Be2SnSiP4 (I-4), (100) surface, 13.1 Å film / LDA (remark: doubtful: it includes the strain energy of another functional's geometry) / surface energy 1.28 J/m2
TiVMoCo (#216), (110)-oriented surface, 6.3 Å thick film / r2SCAN / surface energy 2.80 J/m2
CaMgGa2Al (#119), (100)-oriented surface, 8.5 Å thick film / PBEsol / surface energy 1.01 J/m2
Ca2Ti2SnO8 (#12), (100)-oriented surface, 10.4 Å thick film / r2SCAN / surface energy 1.08 J/m2
RhCu2Al3 (#164), (11-20)-oriented surface, 4.2 Å thick film / PET-OMat-S (machine-learned potential) / surface energy 1.27 J/m2
RuInO4 (P2/c), (001) surface, 5.2 Å film / PBEsol (remark: not the ground state) / surface energy 1.14 J/m2
VMo11 (#71), (001)-oriented surface, 13.2 Å thick film / HSE06 (remark: doubtful: it includes the strain energy of another functional's geometry) / surface energy 3.21 J/m2
In2AlSb3 (#36), (010)-oriented surface, 9.1 Å thick film / HISS (remark: doubtful: it includes the strain energy of another functional's geometry) / surface energy 0.30 J/m2
Zr2AlN (#166), (11-20)-oriented surface, 4.8 Å thick film / HSE06 (remark: doubtful: it includes the strain energy of another functional's geometry) / surface energy 1.91 J/m2
scheelite-type DyVO4, (001)-oriented surface, 5.6 Å thick film / PET-OMat-S (machine-learned potential) / surface energy 0.61 J/m2
MgHf2Ir3 (#123), (101)-oriented surface, 9.0 Å thick film / PET-OMAD-S (machine-learned potential) / surface energy 2.43 J/m2
SiGe2N4 (#11), (010)-oriented surface, 4.5 Å thick film / SCAN (remark: doubtful: it includes the strain energy of another functional's geometry) / surface energy 2.62 J/m2